GGA-PBEsol gives EuSiSb2 [P3m1] (remark: doubtful) an electronic density of states near the Fermi level (within about 0.2 eV) of 0.873 states/eV per atom and a spin polarisation of the electronic states near the Fermi level of 32.67 %.

r2SCAN+rVV10 predicts that CrMoC2 [R-3m] has an electronic density of states near the Fermi level (within about 0.2 eV) of 0.409 states/eV per atom, an average Fermi velocity of 4.084 10⁵ m/s, a spin polarisation of the electronic states near the Fermi level of 23.03 % and a highest spin magnetic moment among all atomic sites of 2.220 μB.

BLYP predicts that HfTa3NbC5 [I4mm] has an electronic density of states near the Fermi level (within about 0.2 eV) of 0.312 states/eV per atom.

WC predicts that CsK [Pm-3m] ((001)-plane biaxial strain: -3%, cell clamped out of plane) has an electronic density of states near the Fermi level (within about 0.2 eV) of 0.970 states/eV per atom, an average Fermi velocity of 4.269 10⁵ m/s, an energy relative to the unstrained structure of 1.609 meV per atom and a mean in-plane stress (negative in compression) of -0.170 GPa.

DFT-LDA gives cubic Laves phase Pt2Y an electronic density of states near the Fermi level (within about 0.2 eV) of 0.552 states/eV per atom, a G_Hill of 91.62 GPa, an E_Hill of 238.0 GPa, an elastic modulus C11 of 288.2 GPa, an elastic modulus C12 of 151.5 GPa and an elastic modulus C44 of 111.5 GPa.

r2SCAN meta-GGA predicts that Ca2RuNbO6 [P4/mmm] (at 1.5 GPa) has an electronic density of states near the Fermi level (within about 0.2 eV) of 0.138 states/eV per atom, a spin polarisation of the electronic states near the Fermi level of -95.10 % and a highest spin magnetic moment among all atomic sites of 0.615 μB.

TPSS predicts that TiNb [Cmmm] has an electronic density of states near the Fermi level (within about 0.2 eV) of 1.598 states/eV per atom and an average Fermi velocity of 3.836 10⁵ m/s.

GGA-PBEsol gives Mn3Ni [Pm-3m] (remark: doubtful) an electronic density of states near the Fermi level (within about 0.2 eV) of 1.348 states/eV per atom, an average Fermi velocity of 2.720 10⁵ m/s, a G_Hill of 157.9 GPa, an E_Hill of 402.5 GPa, an elastic modulus C11 of 429.0 GPa and an elastic modulus C12 of 231.4 GPa.

r2SCAN meta-GGA predicts that Zr2CSi [Pmmn] (at 1.5 GPa) has an electronic density of states near the Fermi level (within about 0.2 eV) of 0.225 states/eV per atom.

GGA-PBEsol gives AgCo [P-6m2] an electronic density of states near the Fermi level (within about 0.2 eV) of 1.167 states/eV per atom, an average Fermi velocity of 3.000 10⁵ m/s, a spin polarisation of the electronic states near the Fermi level of -73.59 % and a highest spin magnetic moment among all atomic sites of 1.713 μB.

Measurements on V2O3 (R-3c) find an ordered moment of 1.2 μB (for V). r2SCAN meta-GGA predicts that corundum-type vanadium trioxide has an electronic density of states near the Fermi level (within about 0.2 eV) of 0.548 states/eV per atom and a highest spin magnetic moment among all atomic sites of 1.316 μB.

PBE+D3 gives MgCuPCl [Pmm2] an electronic density of states near the Fermi level (within about 0.2 eV) of 0.257 states/eV per atom and an average Fermi velocity of 4.647 10⁵ m/s.

GGA-PBE predicts that Pd3Cu3Sn2 [R-3m] has an electronic density of states near the Fermi level (within about 0.2 eV) of 0.353 states/eV per atom.

GGA-PBEsol predicts that WReO6 [P4/mmm] (+3% uniaxial strain along [001], other dimensions held) has an electronic density of states near the Fermi level (within about 0.2 eV) of 0.174 states/eV per atom, an energy relative to the unstrained structure of 21.70 meV per atom and a uniaxial normal stress (compression negative) of 16.75 GPa.

GGA-PBE predicts that PtAgSnSb [Pmn21] has an electronic density of states near the Fermi level (within about 0.2 eV) of 0.483 states/eV per atom.

GGA-PBE gives CuS [P42/mmc] (+1% uniaxial strain along [110], other dimensions held) an electronic density of states near the Fermi level (within about 0.2 eV) of 0.402 states/eV per atom, an average Fermi velocity of 6.102 10⁵ m/s, an energy relative to the unstrained structure of 0.297 meV per atom and a uniaxial normal stress (compression negative) of 0.737 GPa.

LDA+SOC gives Hf2RuNi [P4/mmm] (biaxially strained by +2% in the (001) plane) an electronic density of states near the Fermi level (within about 0.2 eV) of 0.736 states/eV per atom.

DFT-LDA predicts that Pd6AlBBi [P-6] has an electronic density of states near the Fermi level (within about 0.2 eV) of 0.311 states/eV per atom.

GGA-PBEsol gives Co3Pd2Ge2Si3 [Cmmm] (remark: doubtful) an electronic density of states near the Fermi level (within about 0.2 eV) of 0.539 states/eV per atom.

rev-vdW-DF2 gives InBNSb [Cm] an electronic density of states near the Fermi level (within about 0.2 eV) of 0.349 states/eV per atom and an average Fermi velocity of 6.530 10⁵ m/s.

GGA-PBE gives Ag3Cu2In [P-6m2] ((0001)-plane biaxial strain: +3%, cell clamped out of plane) (remark: doubtful) an electronic density of states near the Fermi level (within about 0.2 eV) of 0.282 states/eV per atom and an energy relative to the unstrained structure of 16.11 meV per atom.

vdW-DF-C09 predicts that PdCuCoSn [P3m1] (remark: doubtful) has an electronic density of states near the Fermi level (within about 0.2 eV) of 0.662 states/eV per atom.

WC gives NaTl-type LiCd [Fd-3m] an electronic density of states near the Fermi level (within about 0.2 eV) of 0.338 states/eV per atom and an average Fermi velocity of 10.09 10⁵ m/s.

GGA-PBEsol predicts that Mn3Al [I4/mmm] (+2% biaxial strain in the (001) plane, other dimensions held) has an electronic density of states near the Fermi level (within about 0.2 eV) of 0.932 states/eV per atom, an average Fermi velocity of 2.573 10⁵ m/s, a spin polarisation of the electronic states near the Fermi level of -51.28 %, a highest spin magnetic moment among all atomic sites of 2.667 μB, an energy relative to the unstrained structure of 9.264 meV per atom and a mean in-plane stress (negative in compression) of 5.951 GPa.